Ar at the Σ13 (510)[001] symmetric tilt grain boundary in bcc Mo, one solute atom per 0.76 nm²
functional: RPBE
remark: the same calculation in r2SCAN missed its lab check
segregation energy from a substitutional site in bulk Mo (negative if bound) (most stable site): -2.10 eV